Task: estimate the SevenNet-0 (machine-learned potential) result for a neutral Si-on-Ge antisite in GeSi5 (Imm2) (30-atom cell, Si-rich).
Answer: E_form 0.01 eV

Q: What does GGA-PBEsol give for Vac_Zr^{0} (site 2 of 2) in ordered Zr0.75Ti0.25N (P4/mmm, no. 123) (+0.75% biaxial (001) strain, 32-atom supercell, elemental reference states) (remark: doubtful: it includes the strain energy of another functional's geometry)?
A: The E_form is 3.94 eV.

Q: What does SevenNet-0 (machine-learned potential) give for Vac_Ta^{0} in Ta3SiC4 (P-43m, no. 215) (32-atom supercell, referenced to the pure elements)?
A: The E_form is 4.59 eV.

Task: estimate the MACE-MPA-0 (machine-learned potential) result for O_i^{0} in ordered In0.75Ga0.25N (P63mc, no. 186) (32-atom supercell, referenced to the pure elements).
Answer: E_form 0.53 eV

Q: What does r²SCAN give for Vac_O^{0} (site 4 of 4) in Cu2ZnCa3O6 (P2/m, no. 10) (24-atom supercell, referenced to the pure elements)?
A: The E_form is 2.73 eV.

Q: What does GGA-PBEsol give for Vac_Th^{0} in ThGeSe (I4/mmm, no. 139) (30-atom supercell, referenced to the pure elements) (remark: doubtful)?
A: The E_form is 5.07 eV.

Q: What does SevenNet-l3i5 (machine-learned potential) give for Vac_In^{0} (site 1 of 2) in ordered Sc0.5In0.5N (P2/m, no. 10) (24-atom supercell, referenced to the pure elements)?
A: The E_form is 2.79 eV.

Task: estimate the GGA-PBE result for Vac_Al^{0} in AlAg (P-6m2, no. 187) (36-atom supercell, Al-rich conditions) (remark: doubtful: it includes the strain energy of another functional's geometry).
Answer: E_form -0.24 eV